formula & system & method & average Ru–O(ligand) bond length [Å] & mean Ru–O(hydroxido) bond length [Å] & average Ru–O$_{w}$ bond distance [Å] & number of solute–H···OH₂ hydrogen bonds to the outer waters & number of solute–outer water hydrogen bonds with the solute as acceptor \\
\hline
aqueous [Ru(NO$_{3}$)(OH)$_{3}$(H$_{2}$O)$_{2}$] complex & octahedral, triplet, ligand bound by 1 O; ligand, in any protonation state: nitrate & B3LYP-D4/C-PCM with 12 explicit outer waters & 2.126 & 1.919 & 2.102 & 6 & 6 \\